At the r2SCAN+rVV10 level, Ge/Ti co-substituted Pca2₁ ZrO2 (Ge on 3.12% of cation sites, Ti on 3.12% of cation sites) (stress-free, one quasi-random Zr30GeTiO64 cell) shows a mean atomic charge of Ge from Bader analysis of 2.50 e.